Simulation summary

the gas-phase protolysis MoH2Cp2 + CH3CH2OH → MoH(CH3CH2O)Cp2 + H2 by transition-state theory with Eckart tunneling on PBE0-D3(BJ)//ωB97X-D3(BJ) (remark: the same calculation in ωB97M-V missed its lab check on rates) => log10(k$_∞$/cm³ molecule⁻¹ s⁻¹) at 100 °C -44.6, log10(k$_∞$/cm³ molecule⁻¹ s⁻¹) at 200 °C -38.3, log10(k$_∞$/cm³ molecule⁻¹ s⁻¹) at 300 °C -34.2, log10(k$_∞$/cm³ molecule⁻¹ s⁻¹) at 400 °C -31.2
the gas-phase abstraction Rh(EtCp)(CO)2 + CH3 → Rh(cyclo[C(CH2CH2)CHCHCHCH])(CO)2 + CH4 by transition-state theory with Eckart tunneling on PW6B95-D3(BJ)//ωB97X-D3(BJ) (remark: not checked against measurements) => log10(k$_∞$/cm³ molecule⁻¹ s⁻¹) at 100 °C -19.0, log10(k$_∞$/cm³ molecule⁻¹ s⁻¹) at 200 °C -18.0, log10(k$_∞$/cm³ molecule⁻¹ s⁻¹) at 300 °C -17.3, log10(k$_∞$/cm³ molecule⁻¹ s⁻¹) at 400 °C -16.7
gas-phase silylation Rh(hfac)(CO)2 + SiH2Cl2 → Rh(SiHCl2)(CO)2 + Hhfac, Hhfac: hexafluoroacetylacetone (enol), hfac: hexafluoroacetylacetonate by transition-state theory with Eckart tunneling on PW6B95-D3(BJ)//ωB97X-D3(BJ) (remark: not checked against measurements) => log10(k$_∞$/cm³ molecule⁻¹ s⁻¹) at 100 °C -28.6, log10(k$_∞$/cm³ molecule⁻¹ s⁻¹) at 200 °C -25.7, log10(k$_∞$/cm³ molecule⁻¹ s⁻¹) at 300 °C -23.7, log10(k$_∞$/cm³ molecule⁻¹ s⁻¹) at 400 °C -22.4
the gas-phase protolysis Al(CH3)2Cl + (CH3)2NNH2 → Al(CH3N(CH3)NH)(CH3)Cl + CH4 by transition-state theory with Eckart tunneling on CCSD(T)//ωB97X-D3(BJ) (remark: the same calculation in ωB97M-V missed its lab check on rates) => log10(k$_∞$/cm³ molecule⁻¹ s⁻¹) at 100 °C -17.3, log10(k$_∞$/cm³ molecule⁻¹ s⁻¹) at 200 °C -17.0, log10(k$_∞$/cm³ molecule⁻¹ s⁻¹) at 300 °C -16.7, log10(k$_∞$/cm³ molecule⁻¹ s⁻¹) at 400 °C -16.5